DFT results

When ordered ZnSe₀.₂₅Te₀.₇₅ in P3m1 is calculated with DFT (PBE), the softest optical mode frequency at q = 0 (negative if unstable) is 37.84 cm^-1.
When ZrSe₂ in P3̄m1 is calculated with PBE+D3(BJ), the softest optical mode frequency at q = 0 (negative if unstable) is 108.2 cm^-1.
We ran DFT (PBEsol) on marcasite-type RuSb₂ in Pnnm (biaxially strained by +2% in the (001) plane, cell otherwise fixed) and found that its softest optical mode frequency at q = 0 (negative if unstable) is 85.74 cm^-1.
We ran DFT (PBEsol) on ordered Cd₀.₅Zn₀.₅Te in P3m1 and found that its softest optical mode frequency at q = 0 (negative if unstable) is 32.46 cm^-1.
We ran DFT (PBE) on Rb₅CuSe₃ in P6̄2m (biaxially strained by +3% in the (112̄0) plane, cell otherwise fixed) and found that its softest optical mode frequency at q = 0 (negative if unstable) is 29.75 cm^-1.
We ran SevenNet-l3i5+D3(BJ) (machine-learned potential) on cubic K₃Bi in Fm3̄m (uniaxial strain ∥ [110]: +2%, transverse dimensions constant) and found that its softest optical mode frequency at q = 0 (negative if unstable) is 58.87 cm^-1.
When ordered AlP₀.₅As₀.₂₅Sb₀.₂₅ in Pmm2 (uniaxial [010] strain of +2%) is calculated with DFT (PBEsol), the softest optical mode frequency at q = 0 (negative if unstable) is 69.35 cm^-1.
We ran DFT (PBE) on Al₂Ru in Fm3̄m and found that its softest optical mode frequency at q = 0 (negative if unstable) is 251.9 cm^-1.
When TiSi in Cmmm (+0.8% biaxial strain in the (010) plane) is calculated with DFT (PBEsol), the softest optical mode frequency at q = 0 (negative if unstable) is 156.5 cm^-1.
When HfWO₄ in P4/mmm is calculated with SevenNet-0 (machine-learned potential), the softest optical mode frequency at q = 0 (negative if unstable) is -54.84 cm^-1.
When LiBiO₃ in R3̄ is calculated with DFT (PBE), the softest optical mode frequency at q = 0 (negative if unstable) is 82.44 cm^-1.
When CsCl-type AuZn (under +3% shear between [001] and [110]) is calculated with PBE+D4 (remark: doubtful: the differences between the cells may be largely numerical noise or rounding), the softest optical mode frequency at q = 0 (negative if unstable) is 151.9 cm^-1.
We ran PBE+D3(BJ) on CuSbCl₄ in P2/m and found that its softest optical mode frequency at q = 0 (negative if unstable) is -83.99 cm^-1.
When 2H-WTe₂ in P6₃/mmc is calculated with optB88-vdW, the softest optical mode frequency at q = 0 (negative if unstable) is 16.40 cm^-1.
We ran PET-OMAD-S (machine-learned potential) on YAlBN₃ in P3m1 and found that its softest optical mode frequency at q = 0 (negative if unstable) is -152.2 cm^-1.
When ordered HgS₀.₅Se₀.₅ in P3m1 (-0.75% (0001) biaxial strain) is calculated with PET-OMat-S (machine-learned potential), the softest optical mode frequency at q = 0 (negative if unstable) is 23.72 cm^-1.
When marcasite-type RuTe2 in Pnnm is calculated with DFT-LDA, the softest optical mode frequency at q = 0 (negative if unstable) is 103.6 cm^-1.
We ran DFT (PBEsol) on VCoGe in P6₃/mmc and found that its softest optical mode frequency at q = 0 (negative if unstable) is 95.48 cm^-1.
When baddeleyite-type TaNO (uniaxial [001] strain of -1.2%) is calculated with DFT (PBE), the softest optical mode frequency at q = 0 (negative if unstable) is 125.6 cm^-1.
We ran SevenNet-l3i5 (machine-learned potential) on Sr₂PNbO₆ in P4/mmm and found that its softest optical mode frequency at q = 0 (negative if unstable) is -601.8 cm^-1.
We ran PET-OMat-S (machine-learned potential) on Ta₂MoHg in Fm3̄m (P = 8 GPa) and found that its softest optical mode frequency at q = 0 (negative if unstable) is 114.7 cm^-1.
We ran DFT (PBE) on PbZn₃SeSTe₂ in Cm and found that its softest optical mode frequency at q = 0 (negative if unstable) is 33.37 cm^-1.
When CuAlF4 in Cmmm is calculated with PBE+D3(BJ), the softest optical mode frequency at q = 0 (negative if unstable) is -28.14 cm^-1.
We ran MACE-MPA-0 (machine-learned potential) on MnZn₃ in Pm3̄m (remark: not the ground state) and found that its softest optical mode frequency at q = 0 (negative if unstable) is 126.4 cm^-1.